r2SCAN + T-matrix and Boltzmann transport predicts that the point defect Ni_In in zinc-blende InP (charge -1, 2 unpaired electrons, no free-carrier scattering, 1e20 defects/cm³) (remark: this method missed its lab check on dopants that give free carriers; the defect's scattering is probably a little low; leaves out scattering by the defect's spin or reorientation) has a lattice thermal conductivity reduction at 300 K of 73 % and an increase in inverse thermal conductivity at 300 K of 42 m K/kW.
LAK on r2SCAN geometries gives the O atom (of those within 4 Å) whose 1s level changes most at an O vacancy (charge 0) in amorphous oxide of In and Ga in the atomic ratio 1:5 (remark: such values missed their lab check; a learned potential made the glass; some sites include a lasting rearrangement of the glass) a mean magnitude of the ¹⁷O quadrupolar coupling constant C_Q over 32 sites of 4.76 MHz, a ¹⁷O C_Q magnitude (min of 32 sites) of 2.74 MHz, a largest absolute ¹⁷O NQCC (C_Q) of 32 oxygen sites of 6.03 MHz, a spread (1 s.d.) in the absolute value of the nuclear quadrupole coupling constant C_Q of ¹⁷O among 32 sites of 0.85 MHz, a ¹⁷O NQCC magnitude abs(C_Q), averaged over the 4 sites where it is bonded to 2 Ga of 4.81 MHz and a ¹⁷O NQCC magnitude abs(C_Q), averaged over the 15 sites where it is bonded to 3 Ga of 5.09 MHz.
DFT-r2SCAN gives an O atom (bonded to 2 Ga and 1 Zn; 2.82 Å from the defect) at interstitial H (charge -1; as a hydroxyl; nearest metals Ga at 2.5 Å, Ga at 2.5 Å, Ga at 2.6 Å, Ga at 3.0 Å and Ga at 3.1 Å) in amorphous oxide of Ga and Zn in the atomic ratio 2:1 (remark: not checked against measurements; a learned potential made the glass; metals trap two of the electrons; includes a lasting rearrangement of the glass; without the cell's charged background, about 0.2 eV higher per unit of positive charge; with the core hole its sign may differ) an initial-state O 1s binding energy relative to the average for oxygen in the defect-free film of -0.18 eV and a defect-induced initial-state shift in the O 1s binding energy of the same atom of -0.28 eV.
HSE06//r2SCAN+rVV10 predicts that the removal of one surface atom as HfF4(g) on otherwise bare amorphous HfO2 slab carrying 15.1 adsorbed HF per nm² (1.20 nm² cell) (remark: not checked against measurements; a rebuilt layer, which a real surface needn't reach; an upper bound; one patch of a glass that a learned potential made) has an energy required for removal at the least strongly held site found, any ligands being taken from the surface of 2.76 eV.